With HSE06, we obtain for Ca on Al's site next to Ga on Al's site in wurtzite AlN [P63mc] (charge +1, spin 1, about C1 symmetry) a net spin on all the Al atoms of 0.00 electrons, a net spin on all the Ca atoms of 0.10 electrons, a net spin on all the Ga atoms of -0.01 electrons and a net spin on all the N atoms of 1.91 electrons.